Calculations on a neutral Pt vacancy in Hf2PtS6 (space group P-3m1) (36-atom cell) with OFR2 yield a theoretical largest energy gap near the Fermi level of 0.394 eV and a theoretical highest occupied to lowest unoccupied eigenvalue gap of 0.394 eV.

With HSE06, we obtain for a monoclinic Cl1 Na1 O2(100) slab (space group #15) (film 14.5 angstroms in thickness) a valence band maximum below the vacuum level of 6.2 eV.

Calculations on monoclinic Ba1 In4 P4 Sr1 (space group #10) with r2SCAN0 yield a theoretical band gap of 1.5 eV.

Calculations on a monoclinic Hf1 P6 Y5(010) slab (space group #12) (film 5.9 angstroms in thickness) with LDA (remark: doubtful: it includes the strain energy of another functional's geometry) yield a surface energy per unit area of 1.8 J/m2.

Calculations on a rhombohedral Ni1 Si1 Ta1(11-20) slab (space group #166) (film 5.8 angstroms in thickness) with HSE12s yield a theoretical band gap of 0.0 eV.

With r2SCAN+D3(BJ), we obtain for a Sn substitutional on Ga in tetragonal Ga1 P1 Se4 (space group #112) (substitution level 1/4) a net spin magnetic moment per cell of 1 μ_B and a largest on-site spin moment of 0.153 μ_B.

Calculations on the (110) surface of AuInSb (space group F-43m) (11.8 Å film) with WC yield an electronic density of states near the Fermi level (within about 0.2 eV) of 0.550 states/eV per atom.

Calculations on a tetragonal Co1 Mg1 Sc2(110) slab (space group #123) (film 8.8 angstroms in thickness) with HISS yield a magnetic moment per atom of 0.0 μB per atom.